Computed values

At the r²SCAN+rVV10 level, Mo(CO)6 adsorbed on a full inhibitor layer of octylphosphonic acid (bound by OctPO3H2 → PC8H18O3* + ½ H2; 5.4 per nm²) on W(110) (clean surface) (simulation cell cross-section 1.48 nm²) shows a shortest C–H distance between the molecule and an inhibitor (C in the molecule, H in the inhibitor) of 2.76 Å, a height of the precursor Mo atom above the topmost heavy atom of the undisturbed layer of 2.2 Å and a net QTAIM (Bader) charge of the adsorbed species of -0.13 e.